DFT results

crystal & space group & method & result \\
\hline
MnIn$_3$O$_6$ & #148 & r²SCAN+U & C$_{11}$ 246 GPa; C$_{12}$ 106 GPa; C$_{13}$ 135 GPa; C$_{33}$ 255 GPa; C$_{44}$ 69.8 GPa; C$_{14}$ -9.8 GPa \\
Y$_5$SiTe$_5$ & #12 & r²SCAN+rVV10 & C$_{11}$ 106 GPa; C$_{12}$ 16.8 GPa; C$_{13}$ 31.7 GPa; C$_{22}$ 148 GPa; C$_{23}$ 16.6 GPa; C$_{33}$ 108 GPa \\
MoGeSi & #129 & r2SCAN & C$_{11}$ 331 GPa; C$_{12}$ 115 GPa; C$_{13}$ 90.4 GPa; C$_{33}$ 418 GPa; C$_{44}$ 143 GPa; C$_{66}$ 166 GPa \\
LaRh2GaAs & P4/nmm & r2SCAN & C$_{11}$ 179 GPa; C$_{12}$ 109 GPa; C$_{13}$ 119 GPa; C$_{33}$ 193 GPa; C$_{44}$ 55.5 GPa; C$_{66}$ 33.6 GPa \\